1. Si(100)-(2×1), with one H on each dimer atom, band of the rock of CH3 bonded to N (the highest in wavenumber of 3 such; 2 modes per cell) at the reacting site after the step Si-H* + HfCp(NMe2)3 → Si-Hf(C5H5)(NMe2)2* + HNMe2, 1.2 nm² cell: r²SCAN+rVV10 (remark: not checked against measurements; this method's intensities are noisy on Si and Ge, and weak ones by twofold or more; the product may have lower forms) infrared intensity (per cell, field normal to the surface) 5.2 km/mol